First-principles data

- cyclo[CCHCH2CH2CHCH] adsorbed on Co(0001): rev-vdW-DF2 nearest-neighbour C_ads–Co_surf distance 1.89 Å, max. C-C bond length (adsorbate) 1.53 Å
- CH3C(CH3)NCCH2(ads) on CoSi2(111) with Si termination: rev-vdW-DF2 nearest-neighbour C_ads–Co_surf distance 1.97 Å, nearest-neighbour C_ads–Si_surf distance 1.92 Å, nearest-neighbour N_ads–Si_surf distance 1.95 Å, max. C-C bond length (adsorbate) 1.49 Å, maximum C-N bond length within the adsorbate 1.45 Å